First-principles data

Co_i in CDO (SiCOH), CH3/Si = 2/3 (q = 0, mean over supercells) was studied in DD-PBE0 on r2SCAN geometries (remark: not checked against measurements; the glass is a bond-switching model; charge or spin leaves the guest in some cells; an electronic state is unsure; a lower path may be missing; a saddle is unconfirmed), where its barrier to diffuse 10 Å from its lowest-energy site equals 2.72 eV.
an excess Cs atom in non-crystalline Al2O3 (q = +1, mean over supercells) was studied in HSE06 on r2SCAN geometries (remark: not checked against measurements; a learned potential made the glass; a lower path may be missing), where its barrier to diffuse 10 Å from its lowest-energy site equals 5.76 eV.
an extra Zn atom in hydrogenated amorphous silicon carbide (SiC:H) with 42% H (charge 0, mean over cells) was studied in PBEsol on r2SCAN geometries (remark: not checked against measurements; the glass is a bond-switching model), where its barrier to diffuse 10 Å from its lowest-energy site equals 1.93 eV.
Within r²SCAN, an extra Cu atom in amorphous Zr2Al2O7 (charge +1, mean over cells) (remark: not checked against measurements; a learned potential made the glass) is found to have a barrier to diffuse 10 Å from its lowest-energy site of 1.49 eV.